Within LAK with a full core hole on r2SCAN geometries, an O atom (neighbours Ga at 1.83 Å (which has 4 O), Ga at 1.86 Å (4 O), Ga at 1.92 Å (5 O)) in a-InGaZnO (In:Ga:Zn = 2:3:1) (pristine, quenched model 8, 1 eV broadening, energies calibrated against the measured ZnO peak) (remark: such values missed their lab check; a learned potential made the glass) is found to have an O K-edge onset energy (σ = 0.25 Mb) of 533.11 eV, an O K-edge absorption centroid position in the 528–548 eV window of 539.01 eV, an O K-edge XANES peak energy (peak 1 of 2) of 537.8 eV and a photon energy of O K-edge absorption peak 2 of 2 of 542.9 eV.
Within LAK with a full core hole on r2SCAN geometries, a random O atom in a-InGaZnO (In:Ga:Zn = 3:2:1) (undefected) (remark: such values missed their lab check; a learned potential made the glass) is found to have an arithmetic mean of the oxygen K-edge onsets of 64 sites (defined at 0.25 Mb, 1 eV spectral broadening, energy axis calibrated with the measured ZnO peak) of 531.91 eV, an O K-edge XANES onset energy (minimum across 64 sites, 0.25 Mb cross-section criterion, 1 eV broadening, energy scale aligned with the measured ZnO peak) of 530.76 eV, an O K-edge onset (σ = 0.25 Mb, 1 eV broadening, calibrated to expt. ZnO peak, max. of 64 sites) of 532.93 eV, an O K-edge NEXAFS onset scatter (1σ, N = 64 sites) of 0.46 eV, an O K-edge XANES onset at 0.25 Mb (mean of the 16 sites with 2 In and 1 Ga nearest neighbours, broadened by 1 eV, energy scale aligned to the measured ZnO peak) of 531.81 eV and an O K-edge XANES onset at 0.25 Mb (mean of the 6 sites with 2 In and 2 Ga nearest neighbours, broadened by 1 eV, energy scale aligned to the measured ZnO peak) of 532.28 eV.
Within LAK with a full core hole on r2SCAN geometries, an O atom (neighbours Ga at 1.87 Å (which has 4 O), Zn at 2.00 Å (4 O), Zn at 2.06 Å (3 O), Zn at 2.08 Å (4 O)) in a-GaZnO (Ga:Zn = 1:5) (pristine, quenched model 1, 1 eV broadening, energies calibrated against the measured ZnO peak) (remark: such values missed their lab check; a learned potential made the glass) is found to have an O K-edge onset energy (σ = 0.25 Mb) of 532.23 eV, an O K-edge absorption centroid position in the 528–548 eV window of 538.39 eV, an O K-edge XANES peak energy (peak 1 of 2) of 535.7 eV and a photon energy of O K-edge absorption peak 2 of 2 of 537.2 eV.
An O atom (neighbours Zn at 1.89 Å (which has 4 O), Zn at 1.94 Å (4 O), Zn at 2.08 Å (5 O), In at 2.11 Å (6 O)) in amorphous InGaZnO<sub>4</sub> generated with a cooling rate of 270 K/ps (pristine, quenched model 7, 1 eV broadening, energies calibrated against the measured ZnO peak) was studied in r2SCAN with half a core hole (remark: such values missed their lab check; a learned potential made the glass), where its O K-edge onset energy (σ = 0.25 Mb) equals 532.04 eV, its O K-edge absorption centroid position in the 528–548 eV window equals 539.21 eV, its O K-edge XANES peak energy (peak 1 of 4) equals 534.0 eV, its photon energy of O K-edge absorption peak 2 of 4 equals 535.9 eV, its oxygen K-edge NEXAFS peak position (3rd peak out of 4) equals 539.6 eV and its energy of the 4th of 4 peaks in the oxygen K-edge X-ray absorption spectrum equals 545.1 eV.
Within r2SCAN with half a core hole, an O atom (neighbours Zn at 1.93 Å (which has 4 O), Zn at 1.94 Å (4 O), Zn at 1.99 Å (4 O), Zn at 2.00 Å (4 O)) in a-InZnO (In:Zn = 1:2) (pristine, quenched model 6, 1 eV broadening, energies calibrated against the measured ZnO peak) (remark: such values missed their lab check; a learned potential made the glass) is found to have an O K-edge onset energy (σ = 0.25 Mb) of 532.35 eV, an O K-edge absorption centroid position in the 528–548 eV window of 539.01 eV and an O K-edge absorption peak energy (single peak) of 536.4 eV.
An O atom (neighbours Ga at 1.92 Å (which has 5 O), Zn at 1.93 Å (4 O), Zn at 1.95 Å (4 O), Zn at 2.39 Å (5 O)) in amorphous Ga-Zn oxide (Ga:Zn = 1:2) (defect-free, quenched sample 1, 1 eV broadening, energy scale calibrated to ZnO's measured peak) was studied in r2SCAN with half a core hole (remark: such values missed their lab check; a learned potential made the glass), where its O K-edge onset energy (σ = 0.25 Mb) equals 532.36 eV, its O K-edge absorption centroid position in the 528–548 eV window equals 538.98 eV, its O K-edge XANES peak energy (peak 1 of 3) equals 535.7 eV, its photon energy of O K-edge absorption peak 2 of 3 equals 541.5 eV and its oxygen K-edge NEXAFS peak position (3rd peak out of 3) equals 545.3 eV.
Within LAK with a full core hole on r2SCAN geometries, an O atom (neighbours In at 1.99 Å (which has 4 O), In at 2.15 Å (5 O), In at 2.21 Å (5 O); 1.94 Å from the defect) at an O vacancy (charge +2; the missing O was bonded to 3 In; nearest metals In at 1.9 Å, In at 2.0 Å, In at 2.2 Å, In at 3.7 Å and In at 3.9 Å) in amorphous In-Zn oxide (In:Zn = 5:1) (1 eV broadening, energy scale calibrated to ZnO's measured peak) (remark: such values missed their lab check; a learned potential made the glass) is found to have an O K-edge onset energy (σ = 0.25 Mb) of 530.46 eV, an O K-edge absorption centroid position in the 528–548 eV window of 537.90 eV, an O K-edge XANES peak energy (peak 1 of 3) of 532.1 eV, a photon energy of O K-edge absorption peak 2 of 3 of 535.7 eV and an oxygen K-edge NEXAFS peak position (3rd peak out of 3) of 540.3 eV.
The O atom (of those within 4 Å) whose 1s level changes most at an O vacancy (charge +2) in a-InGaZnO (In:Ga:Zn = 2:1:2) was studied in r2SCAN with a full core hole (remark: such values missed their lab check; a learned potential made the glass; some sites include a lasting rearrangement of the glass), where its O K-edge XANES onset at 0.25 Mb (mean of the 3 sites with 2 In and 2 Zn nearest neighbours, broadened by 1 eV, energy scale aligned to the measured ZnO peak) equals 531.43 eV, its O K-edge XANES onset at 0.25 Mb (mean of the 3 sites with 3 In and 1 Zn nearest neighbours, broadened by 1 eV, energy scale aligned to the measured ZnO peak) equals 531.72 eV, its mean O K-edge absorption onset over the 4 sites bonded to 1 In, 1 Ga and 1 Zn (cross-section threshold 0.25 Mb, 1 eV broadening, calibrated to the measured ZnO peak) equals 531.70 eV, its 31-site mean of the normalised first moment M<sub>1</sub>/M<sub>0</sub> of the O K-edge XAS (528–548 eV integration window, 1 eV broadening, calibrated against the measured ZnO peak) equals 538.44 eV, its centre of gravity of the oxygen K-edge X-ray absorption from 528 to 548 eV, with 1 eV broadening and the energy scale set by the measured ZnO peak, smallest of 31 site values equals 538.04 eV and its centre of gravity of the oxygen K-edge X-ray absorption from 528 to 548 eV, with 1 eV broadening and the energy scale set by the measured ZnO peak, largest of 31 site values equals 539.03 eV.
Within LAK with a full core hole on r2SCAN geometries, an O atom (neighbours Ga at 1.83 Å (which has 4 O), Ga at 1.84 Å (5 O), Zn at 2.03 Å (5 O)) in amorphous Ga-Zn oxide (Ga:Zn = 5:1) (defect-free, quenched sample 4, rearranged to a lower form, 1 eV broadening, energy scale calibrated to ZnO's measured peak) (remark: such values missed their lab check; a learned potential made the glass) is found to have an O K-edge onset energy (σ = 0.25 Mb) of 532.64 eV, an O K-edge absorption centroid position in the 528–548 eV window of 538.65 eV, an O K-edge XANES peak energy (peak 1 of 3) of 534.1 eV, a photon energy of O K-edge absorption peak 2 of 3 of 536.8 eV and an oxygen K-edge NEXAFS peak position (3rd peak out of 3) of 540.0 eV.
Within r2SCAN with a full core hole, an O atom (neighbours Zn at 1.99 Å (which has 4 O), Zn at 2.00 Å (4 O), Zn at 2.06 Å (4 O), In at 2.08 Å (5 O)) in a-InZnO (In:Zn = 1:5) (pristine, quenched model 3, 1 eV broadening, energies calibrated against the measured ZnO peak) (remark: such values missed their lab check; a learned potential made the glass) is found to have an O K-edge onset energy (σ = 0.25 Mb) of 531.70 eV, an O K-edge absorption centroid position in the 528–548 eV window of 538.39 eV, an O K-edge XANES peak energy (peak 1 of 3) of 534.6 eV, a photon energy of O K-edge absorption peak 2 of 3 of 537.9 eV and an oxygen K-edge NEXAFS peak position (3rd peak out of 3) of 546.8 eV.
An O atom (neighbours Ga at 1.87 Å (which has 4 O), In at 2.06 Å (7 O), In at 2.18 Å (6 O); 3.84 Å from the defect) at an O vacancy (charge 0; the missing O was bonded to 1 In and 2 Ga; nearest metals Ga at 1.5 Å, In at 1.5 Å, Ga at 2.5 Å, Ga at 3.3 Å and In at 3.4 Å) in a-InGaO (In:Ga = 1:2) (broadened by 1 eV, energy scale aligned to the experimental peak of ZnO) was studied in LAK with a full core hole on r2SCAN geometries (remark: such values missed their lab check; a learned potential made the glass), where its O K-edge onset energy (σ = 0.25 Mb) equals 532.38 eV, its O K-edge absorption centroid position in the 528–548 eV window equals 538.21 eV, its O K-edge XANES peak energy (peak 1 of 2) equals 534.0 eV and its photon energy of O K-edge absorption peak 2 of 2 equals 536.4 eV.
An O atom (neighbours In at 2.09 Å (which has 6 O), In at 2.12 Å (6 O), In at 2.12 Å (6 O)) in a-InZnO (In:Zn = 2:1) (pristine, quenched model 7, 1 eV broadening, energies calibrated against the measured ZnO peak) was studied in r2SCAN with half a core hole (remark: such values missed their lab check; a learned potential made the glass), where its O K-edge onset energy (σ = 0.25 Mb) equals 531.33 eV, its O K-edge absorption centroid position in the 528–548 eV window equals 538.23 eV, its O K-edge XANES peak energy (peak 1 of 2) equals 533.1 eV and its photon energy of O K-edge absorption peak 2 of 2 equals 538.6 eV.
Within r2SCAN with half a core hole, an O atom (of a hydroxyl; neighbours Zn at 2.08 Å (which has 4 O), Zn at 2.11 Å (4 O), In at 2.13 Å (5 O); H at 0.988 Å; 0.99 Å from the defect) at interstitial H (charge +1; as a hydroxyl; nearest metals Zn at 2.4 Å, Zn at 2.6 Å, Ga at 2.6 Å, In at 2.8 Å and Ga at 2.8 Å) in a-InGaZnO (In:Ga:Zn = 1:1:2) (broadened by 1 eV, energy scale aligned to the experimental peak of ZnO) (remark: such values missed their lab check; a learned potential made the glass) is found to have an O K-edge onset energy (σ = 0.25 Mb) of 533.10 eV, an O K-edge absorption centroid position in the 528–548 eV window of 540.21 eV, an O K-edge XANES peak energy (peak 1 of 2) of 534.6 eV and a photon energy of O K-edge absorption peak 2 of 2 of 540.3 eV.
An O atom (neighbours In at 2.15 Å (which has 6 O), In at 2.18 Å (6 O), Zn at 2.20 Å (5 O), In at 2.24 Å (6 O)) in amorphous In-Ga-Zn oxide (In:Ga:Zn = 4:1:1) (defect-free, quenched sample 6, 1 eV broadening, energy scale calibrated to ZnO's measured peak) was studied in r2SCAN with half a core hole (remark: such values missed their lab check; a learned potential made the glass), where its O K-edge onset energy (σ = 0.25 Mb) equals 531.88 eV, its O K-edge absorption centroid position in the 528–548 eV window equals 538.06 eV, its O K-edge XANES peak energy (peak 1 of 2) equals 534.2 eV and its photon energy of O K-edge absorption peak 2 of 2 equals 537.9 eV.
Within r2SCAN with a full core hole, an O atom (neighbours Ga at 1.84 Å (which has 4 O), Ga at 1.86 Å (4 O), Zn at 2.02 Å (4 O)) in a-GaZnO (Ga:Zn = 1:1) (pristine, quenched model 2, 1 eV broadening, energies calibrated against the measured ZnO peak) (remark: such values missed their lab check; a learned potential made the glass) is found to have an O K-edge onset energy (σ = 0.25 Mb) of 532.68 eV, an O K-edge absorption centroid position in the 528–548 eV window of 538.52 eV, an O K-edge XANES peak energy (peak 1 of 3) of 534.9 eV, a photon energy of O K-edge absorption peak 2 of 3 of 536.6 eV and an oxygen K-edge NEXAFS peak position (3rd peak out of 3) of 546.0 eV.
Within r2SCAN with half a core hole, an O atom (neighbours In at 2.05 Å (which has 5 O), In at 2.11 Å (6 O), In at 2.12 Å (5 O)) in a-InGaO (In:Ga = 3:1) (pristine, quenched model 8, 1 eV broadening, energies calibrated against the measured ZnO peak) (remark: such values missed their lab check; a learned potential made the glass) is found to have an O K-edge onset energy (σ = 0.25 Mb) of 531.25 eV, an O K-edge absorption centroid position in the 528–548 eV window of 538.44 eV, an O K-edge XANES peak energy (peak 1 of 5) of 533.1 eV, a photon energy of O K-edge absorption peak 2 of 5 of 535.7 eV, an oxygen K-edge NEXAFS peak position (3rd peak out of 5) of 539.0 eV and an energy of the 4th of 5 peaks in the oxygen K-edge X-ray absorption spectrum of 541.1 eV.
Within r2SCAN with a full core hole, an O atom (neighbours In at 2.08 Å (which has 5 O), In at 2.22 Å (5 O), In at 2.25 Å (5 O), In at 2.36 Å (6 O)) in a-InGaZnO (In:Ga:Zn = 10:1:1) (pristine, quenched model 5, 1 eV broadening, energies calibrated against the measured ZnO peak) (remark: such values missed their lab check; a learned potential made the glass) is found to have an O K-edge onset energy (σ = 0.25 Mb) of 531.36 eV, an O K-edge absorption centroid position in the 528–548 eV window of 538.07 eV, an O K-edge XANES peak energy (peak 1 of 3) of 533.3 eV, a photon energy of O K-edge absorption peak 2 of 3 of 536.9 eV and an oxygen K-edge NEXAFS peak position (3rd peak out of 3) of 540.2 eV.
Within r2SCAN with a full core hole, an O atom (of a hydroxyl; neighbours Ga at 1.88 Å (which has 5 O), Zn at 1.96 Å (4 O); H at 1.002 Å; 1.0 Å from the defect) at interstitial H (charge +1; as a hydroxyl; nearest metals Zn at 2.3 Å, Ga at 2.3 Å, Zn at 2.8 Å, Ga at 2.9 Å and Ga at 3.0 Å) in amorphous In-Ga-Zn oxide (In:Ga:Zn = 1:3:2) (1 eV broadening, energy scale calibrated to ZnO's measured peak) (remark: such values missed their lab check; a learned potential made the glass; includes a lasting rearrangement of the glass) is found to have an O K-edge onset energy (σ = 0.25 Mb) of 534.03 eV, an O K-edge absorption centroid position in the 528–548 eV window of 539.37 eV and an O K-edge absorption peak energy (single peak) of 538.9 eV.
Within r2SCAN with a full core hole, an O atom (neighbours Ga at 1.82 Å (which has 4 O), Ga at 1.89 Å (5 O), Ga at 1.97 Å (6 O)) in a-InGaO (In:Ga = 1:5) (pristine, quenched model 7, 1 eV broadening, energies calibrated against the measured ZnO peak) (remark: such values missed their lab check; a learned potential made the glass) is found to have an O K-edge onset energy (σ = 0.25 Mb) of 532.45 eV, an O K-edge absorption centroid position in the 528–548 eV window of 539.10 eV, an O K-edge XANES peak energy (peak 1 of 4) of 534.6 eV, a photon energy of O K-edge absorption peak 2 of 4 of 536.2 eV, an oxygen K-edge NEXAFS peak position (3rd peak out of 4) of 540.7 eV and an energy of the 4th of 4 peaks in the oxygen K-edge X-ray absorption spectrum of 544.5 eV.
An O atom (neighbours Ga at 1.90 Å (which has 4 O), Ga at 1.91 Å (4 O), Zn at 1.97 Å (4 O), Zn at 2.14 Å (5 O)) in a-GaZnO (Ga:Zn = 2:1) (pristine, quenched model 6, 1 eV broadening, energies calibrated against the measured ZnO peak) was studied in r2SCAN with half a core hole (remark: such values missed their lab check; a learned potential made the glass), where its O K-edge onset energy (σ = 0.25 Mb) equals 533.28 eV, its O K-edge absorption centroid position in the 528–548 eV window equals 539.17 eV, its O K-edge XANES peak energy (peak 1 of 3) equals 535.8 eV, its photon energy of O K-edge absorption peak 2 of 3 equals 538.3 eV and its oxygen K-edge NEXAFS peak position (3rd peak out of 3) equals 544.2 eV.
An O atom (neighbours Ga at 1.85 Å (which has 4 O), Zn at 1.91 Å (4 O), In at 2.23 Å (5 O), In at 2.24 Å (6 O); 3.13 Å from the defect) at an O vacancy (charge +2; the missing O was bonded to 1 In and 2 Ga; nearest metals Ga at 1.7 Å, Ga at 2.2 Å, In at 2.3 Å, Zn at 3.1 Å and In at 3.3 Å) in amorphous In-Ga-Zn oxide (In:Ga:Zn = 2:1:1) (1 eV broadening, energy scale calibrated to ZnO's measured peak) was studied in LAK with a full core hole on r2SCAN geometries (remark: such values missed their lab check; a learned potential made the glass; includes a lasting rearrangement of the glass), where its O K-edge onset energy (σ = 0.25 Mb) equals 532.16 eV, its O K-edge absorption centroid position in the 528–548 eV window equals 538.83 eV, its O K-edge XANES peak energy (peak 1 of 5) equals 533.6 eV, its photon energy of O K-edge absorption peak 2 of 5 equals 536.1 eV, its oxygen K-edge NEXAFS peak position (3rd peak out of 5) equals 538.1 eV and its energy of the 4th of 5 peaks in the oxygen K-edge X-ray absorption spectrum equals 542.2 eV.
An O atom (neighbours Ga at 1.95 Å (which has 6 O), Ga at 1.96 Å (5 O), In at 2.14 Å (6 O), Ga at 2.27 Å (5 O)) in a-InGaO (In:Ga = 2:1) (pristine, quenched model 2, 1 eV broadening, energies calibrated against the measured ZnO peak) was studied in r2SCAN with a full core hole (remark: such values missed their lab check; a learned potential made the glass), where its O K-edge onset energy (σ = 0.25 Mb) equals 531.93 eV, its O K-edge absorption centroid position in the 528–548 eV window equals 538.91 eV, its O K-edge XANES peak energy (peak 1 of 2) equals 534.8 eV and its photon energy of O K-edge absorption peak 2 of 2 equals 540.6 eV.